Simulation summary

| Crystal | Case | Functional | Remark | Energy required for removal at the least strongly held site found, any ligands being taken from the surface [eV] |
|---|---|---|---|---|
| initially bare Si(100), with buckled dimers (p(2×2)), after adsorbing 5.1 HF per nm² | removal of one surface atom as SiF4(g), 1.18 nm² cell | r²SCAN+rVV10 | not checked against measurements; a rebuilt layer, which a real surface needn't reach; an upper bound | 2.50 |